Simulation summary

As2 Si1 Zn1 [P-4m2] by G0W0 from r2SCAN -> hole complexity factor (G0W0) 0.8, minimum directional hole effective mass (G₀W₀) 0.28 m0, G0W0 hole effective mass along the heaviest direction 0.40 m0, assured G₀W₀ valence-band complexity factor 0.8, assured hole DOS mass mdh from single-shot GW 0.28 m0
Ag1 S2 Sc1 [R-3m] by G0W0 from r2SCAN -> hole complexity factor (G0W0) 2.3, minimum directional hole effective mass (G₀W₀) 0.60 m0, G0W0 hole effective mass along the heaviest direction 0.61 m0, assured G₀W₀ valence-band complexity factor 1.4, assured hole DOS mass mdh from single-shot GW 0.69 m0
ordered Mg0.2Zn0.8Te [P3m1] by G0W0 from r2SCAN -> hole complexity factor (G0W0) 0.8, minimum directional hole effective mass (G₀W₀) 0.39 m0, G0W0 hole effective mass along the heaviest direction 34.66 m0, assured G₀W₀ valence-band complexity factor 0.8, assured hole DOS mass mdh from single-shot GW 0.50 m0